Calculations on NbNiSi (Pnma) with r2SCAN yield a plasma frequency of 2.60 eV, a rms Fermi velocity of 2.34 ×10⁵ m/s, a resistivity times mean free path of 18.3 ×10⁻¹⁶ Ω m², a lowest plasma frequency of 2.18 eV, a highest plasma frequency of 2.93 eV and a resistivity times mean free path along best axis of 13.9 ×10⁻¹⁶ Ω m².

With r2SCAN, we obtain for IrPd2Al8 (C2/m) a plasma frequency of 4.51 eV, a rms Fermi velocity of 7.41 ×10⁵ m/s, a resistivity times mean free path of 19.1 ×10⁻¹⁶ Ω m², a lowest plasma frequency of 3.78 eV, a highest plasma frequency of 5.52 eV and a resistivity times mean free path along best axis of 13.3 ×10⁻¹⁶ Ω m².

With r2SCAN, we obtain for intermetallic Mn5Ru3 (Cmmm) a plasma frequency of 3.58 eV, a rms Fermi velocity of 3.34 ×10⁵ m/s, a resistivity times mean free path of 13.9 ×10⁻¹⁶ Ω m², a lowest plasma frequency of 3.26 eV, a highest plasma frequency of 4.12 eV and a resistivity times mean free path along best axis of 10.6 ×10⁻¹⁶ Ω m².

With r2SCAN, we obtain for Y4PdS3 (yttrium palladium sulfide) (Cmmm) a plasma frequency of 3.07 eV, a rms Fermi velocity of 4.35 ×10⁵ m/s, a resistivity times mean free path of 23.9 ×10⁻¹⁶ Ω m², a lowest plasma frequency of 2.83 eV, a highest plasma frequency of 3.48 eV and a resistivity times mean free path along best axis of 19.6 ×10⁻¹⁶ Ω m².

With r2SCAN, we obtain for intermetallic Ba2Sr6IrPt (Fm-3m) a plasma frequency of 2.58 eV, a rms Fermi velocity of 3.71 ×10⁵ m/s and a resistivity times mean free path of 28.9 ×10⁻¹⁶ Ω m².

Calculations on Zr2WPt (P4/mmm) with r2SCAN yield a plasma frequency of 4.69 eV, a rms Fermi velocity of 5.08 ×10⁵ m/s, a resistivity times mean free path of 12.6 ×10⁻¹⁶ Ω m², a lowest plasma frequency of 3.87 eV, a highest plasma frequency of 5.05 eV and a resistivity times mean free path along best axis of 10.6 ×10⁻¹⁶ Ω m².

Calculations on intermetallic Ca3Cu2In3 (C2/m) with r2SCAN yield a plasma frequency of 4.65 eV, a rms Fermi velocity of 6.42 ×10⁵ m/s, a resistivity times mean free path of 15.6 ×10⁻¹⁶ Ω m², a lowest plasma frequency of 3.68 eV, a highest plasma frequency of 5.34 eV and a resistivity times mean free path along best axis of 11.8 ×10⁻¹⁶ Ω m².

With r2SCAN, we obtain for Nb12IrIn3 (Pmmm) a plasma frequency of 2.62 eV, a rms Fermi velocity of 2.20 ×10⁵ m/s, a resistivity times mean free path of 17.6 ×10⁻¹⁶ Ω m², a lowest plasma frequency of 2.17 eV, a highest plasma frequency of 3.11 eV and a resistivity times mean free path along best axis of 14.2 ×10⁻¹⁶ Ω m².

Calculations on intermetallic Cs2Au2Tl (C2/c) with r2SCAN yield a plasma frequency of 1.59 eV, a rms Fermi velocity of 3.25 ×10⁵ m/s, a resistivity times mean free path of 67.6 ×10⁻¹⁶ Ω m², a lowest plasma frequency of 1.39 eV, a highest plasma frequency of 1.77 eV and a resistivity times mean free path along best axis of 54.7 ×10⁻¹⁶ Ω m².

With r2SCAN, we obtain for SrAg2InS4 (I-42m) a plasma frequency of 2.51 eV, a rms Fermi velocity of 4.61 ×10⁵ m/s, a resistivity times mean free path of 38.0 ×10⁻¹⁶ Ω m², a lowest plasma frequency of 0.54 eV, a highest plasma frequency of 3.05 eV and a resistivity times mean free path along best axis of 26.1 ×10⁻¹⁶ Ω m².

Calculations on intermetallic ScMg2Ag (F-43m) with r2SCAN yield a plasma frequency of 3.93 eV, a rms Fermi velocity of 4.78 ×10⁵ m/s and a resistivity times mean free path of 16.5 ×10⁻¹⁶ Ω m².

Calculations on CaY2In2 (P4/mbm) with r2SCAN yield a plasma frequency of 2.65 eV, a rms Fermi velocity of 3.76 ×10⁵ m/s, a resistivity times mean free path of 28.8 ×10⁻¹⁶ Ω m², a lowest plasma frequency of 1.74 eV, a highest plasma frequency of 3.86 eV and a resistivity times mean free path along best axis of 14.7 ×10⁻¹⁶ Ω m².

With r²SCAN+rVV10, we obtain for intermetallic Sr2Rh3PtBi4 (P-4m2) a plasma frequency of 4.02 eV, a rms Fermi velocity of 5.07 ×10⁵ m/s, a resistivity times mean free path of 16.2 ×10⁻¹⁶ Ω m², a lowest plasma frequency of 2.35 eV, a highest plasma frequency of 4.64 eV and a resistivity times mean free path along best axis of 12.3 ×10⁻¹⁶ Ω m².

Calculations on Ti3Ir2Ge3 (P-62m) with r2SCAN yield a plasma frequency of 3.46 eV, a rms Fermi velocity of 4.35 ×10⁵ m/s, a resistivity times mean free path of 20.6 ×10⁻¹⁶ Ω m², a lowest plasma frequency of 2.36 eV, a highest plasma frequency of 3.90 eV and a resistivity times mean free path along best axis of 18.5 ×10⁻¹⁶ Ω m².

With r2SCAN, we obtain for intermetallic Sc2MgPt9 (P4/mmm) a plasma frequency of 4.86 eV, a rms Fermi velocity of 4.21 ×10⁵ m/s, a resistivity times mean free path of 9.78 ×10⁻¹⁶ Ω m², a lowest plasma frequency of 4.20 eV, a highest plasma frequency of 5.16 eV and a resistivity times mean free path along best axis of 8.70 ×10⁻¹⁶ Ω m².

With r2SCAN, we obtain for intermetallic SrAu4In2Al (R-3m) a plasma frequency of 5.57 eV, a rms Fermi velocity of 9.63 ×10⁵ m/s, a resistivity times mean free path of 16.0 ×10⁻¹⁶ Ω m², a lowest plasma frequency of 2.64 eV, a highest plasma frequency of 6.56 eV and a resistivity times mean free path along best axis of 11.8 ×10⁻¹⁶ Ω m².

Calculations on CaPd2InGa (P4/nmm) with r2SCAN yield a plasma frequency of 5.28 eV, a rms Fermi velocity of 6.94 ×10⁵ m/s, a resistivity times mean free path of 13.0 ×10⁻¹⁶ Ω m², a lowest plasma frequency of 4.79 eV, a highest plasma frequency of 5.51 eV and a resistivity times mean free path along best axis of 11.5 ×10⁻¹⁶ Ω m².

Calculations on pyrochlore In2Ir2O7 with r2SCAN yield a plasma frequency of 1.33 eV, a rms Fermi velocity of 1.42 ×10⁵ m/s, a resistivity times mean free path of 44.0 ×10⁻¹⁶ Ω m² and a spin polarisation of current of -100 %.

With r2SCAN, we obtain for Pr5Si4 (praseodymium silicide) (P41212) a plasma frequency of 1.29 eV, a rms Fermi velocity of 1.61 ×10⁵ m/s, a resistivity times mean free path of 51.5 ×10⁻¹⁶ Ω m², a lowest plasma frequency of 1.26 eV, a highest plasma frequency of 1.35 eV and a resistivity times mean free path along best axis of 48.1 ×10⁻¹⁶ Ω m².

With r2SCAN, we obtain for intermetallic Ca5Zn3 (P4/mmm) a plasma frequency of 4.68 eV, a rms Fermi velocity of 5.46 ×10⁵ m/s, a resistivity times mean free path of 14.0 ×10⁻¹⁶ Ω m², a lowest plasma frequency of 4.65 eV, a highest plasma frequency of 4.70 eV and a resistivity times mean free path along best axis of 13.8 ×10⁻¹⁶ Ω m².

Calculations on U3VSb5 (uranium vanadium antimonide) (P63/mcm) with r2SCAN yield a plasma frequency of 2.71 eV, a rms Fermi velocity of 3.60 ×10⁵ m/s, a resistivity times mean free path of 37.6 ×10⁻¹⁶ Ω m², a lowest plasma frequency of 1.77 eV, a highest plasma frequency of 3.98 eV and a resistivity times mean free path along best axis of 20.6 ×10⁻¹⁶ Ω m².

With r2SCAN, we obtain for intermetallic TaMnFe (Imma) a plasma frequency of 3.36 eV, a rms Fermi velocity of 3.43 ×10⁵ m/s, a resistivity times mean free path of 15.7 ×10⁻¹⁶ Ω m², a lowest plasma frequency of 3.09 eV, a highest plasma frequency of 3.63 eV and a resistivity times mean free path along best axis of 13.6 ×10⁻¹⁶ Ω m².

With r2SCAN, we obtain for intermetallic Nb2Ni2Pt (P4/mbm) a plasma frequency of 3.83 eV, a rms Fermi velocity of 3.42 ×10⁵ m/s, a resistivity times mean free path of 12.1 ×10⁻¹⁶ Ω m², a lowest plasma frequency of 3.07 eV, a highest plasma frequency of 5.01 eV and a resistivity times mean free path along best axis of 6.84 ×10⁻¹⁶ Ω m².

With r2SCAN, we obtain for intermetallic CaLaMg2In2 (P-3m1) a plasma frequency of 3.46 eV, a rms Fermi velocity of 5.28 ×10⁵ m/s, a resistivity times mean free path of 22.9 ×10⁻¹⁶ Ω m², a lowest plasma frequency of 3.17 eV, a highest plasma frequency of 3.98 eV and a resistivity times mean free path along best axis of 17.5 ×10⁻¹⁶ Ω m².